Bi₂SnZn in R3m, (112̄0) surface, film 9.2 angstroms in thickness by PBEsol => mean nearest-neighbour (NN) spacing 2.770 Å, film thickness measured between the outermost atomic centers 7.698 Å, shortest interatomic contact 2.679 Å
MnP-type nickel monosilicide, (001) surface, film 5.6 angstroms in thickness by PBE => mean nearest-neighbour (NN) spacing 2.257 Å, film thickness measured between the outermost atomic centers 4.211 Å, shortest interatomic contact 2.242 Å
Ge₅Si₃Sn₂ in Cm, arsenic replacing germanium (site 2 of 5), substituted fraction x = 1/15 by PBEsol => computed HOMO-LUMO energy gap ΔEHL 0.000 eV
AlCo₂ in P3̄m1, (112̄0) surface, film 4.0 angstroms in thickness by PBEsol => mean nearest-neighbour (NN) spacing 2.400 Å, film thickness measured between the outermost atomic centers 2.645 Å, shortest interatomic contact 2.385 Å
Al₃GaTe₄ in I4̄2m by PBEsol => highest zone-center phonon frequency of the computed cell 300.8 1/cm
dicalcium nitride in R3̄m, (112̄0) surface, film 3.6 angstroms in thickness by PBE => specific surface energy 0.60 J m⁻²
HfNiO₃ in R3̄ by PBE (remark: doubtful) => formation energy from the elements -2.21 eV per atom
Cu2IBr in P-4m2 by PBE0 => computed band gap Eg 3.10 eV